Simulation summary

Q: What does r2SCAN meta-GGA give for CuNb in P4/mmm?
A: The density of states within about 0.2 eV of the Fermi energy is 0.845 states/eV per atom and the average band velocity magnitude at EF is 5.185 10⁵ m/s.

Task: estimate the GGA-PBEsol result for ZrAl3-type Pd3Mn.
Answer: magnetic moment 1.14 μ_B/atom